Simulation summary

Compound, Symmetry, Case, Functional, Remark, Result
orthorhombic YWB4, Pbam, yttrium vacancy, r²SCAN with HSE06 band edges, further charges may be stable, number of unpaired spins in charge state -2 1
tetragonal Ca4GeP4, P42/nmc, germanium-on-phosphorus antisite, r²SCAN with HSE06 band edges, further charges may be stable, number of unpaired spins in charge state +3 0.00; number of unpaired spins in charge state 0 1
SrTiO3, R-3c, Ti on Sr's site, r²SCAN with HSE06 band edges, "further charges may be stable; By its imaginary polar vibration the perfect crystal would distort at 0 K, and these numbers are for the undistorted form", number of unpaired spins in charge state +2 0.00; number of unpaired spins in charge state +1 1
monoclinic TlSbP2S6, P21, "arsenic substitutional on sulfur, site 2a: 0.17 0.41 0.52", r²SCAN+rVV10 with HSE06 band edges, -, number of unpaired spins in charge state -1 0.00; number of unpaired spins in charge state -2 1; number of unpaired spins in charge state -3 0.00
alpha-V2O5, Pmmn, "C on O's site, site 2a at 0.25 0.25 1.01", r²SCAN+rVV10 with HSE06 band edges, further charges may be stable, number of unpaired spins in charge state +4 0.00; number of unpaired spins in charge state +3 1
orthorhombic Sr2ZrO4, Pbam, zirconium-on-strontium antisite, r²SCAN with HSE06 band edges, further charges may be stable, number of unpaired spins in charge state +2 0.00; number of unpaired spins in charge state +1 1; number of unpaired spins in charge state 0 2
double perovskite Sr2ScTaO6, P21/c, vanadium substitutional on scandium, r²SCAN with HSE06 band edges, -, number of unpaired spins in charge state +2 0.00; number of unpaired spins in charge state +1 1; number of unpaired spins in charge state 0 2; number of unpaired spins in charge state -1 3
monoclinic La4Al2O9, P21/c, "zirconium substitutional on lanthanum, 4e (0.47, 0.58, 0.19)", r²SCAN with HSE06 band edges, -, number of unpaired spins in charge state +1 0.00; number of unpaired spins in charge state 0 1; number of unpaired spins in charge state -1 0.00